Compound & System & Functional & Remark & Result \\
\hline
adsorbate-free Co (0001) facet & surface Co atom (bonded to 9 Co, and to C of the adsorbate; level with the adsorbate-free surface's top heavy atom; one of 6 alike) beside reacted Mo(CO)6 (split into C5MoO5 (on Co) and CO (on Co)), coverage 1.19 per nm² & PBEsol ΔSCF on r2SCAN+rVV10 geometries & its lab check passed, but had no case like this; other products may be lower; about the mean of a spin-split line & XPS chemical shift of Co 2p3/2 from the substrate component -0.17 eV \\
pristine CoSi$_{2}$(111) terminated by a complete Si–Co–Si triple layer & surface Co atom (bonded to 7 Si, and to Ti of the adsorbate; 0.4 Å below the adsorbate-free surface's top heavy atom) beside intact adsorbed TiCl4, coverage 0.91 per nm² & r2SCAN ΔSCF on r2SCAN+rVV10 geometries & its lab check passed, but had no case like this; at best metastable, as a reacted form is lower & XPS chemical shift of Co 2p3/2 from the substrate component 0.24 eV; initial-state contribution to the Co 2p3/2 core-level shift relative to the substrate peak 0.37 eV; final-state contribution to the Co 2p3/2 core-level shift relative to the substrate peak -0.13 eV \\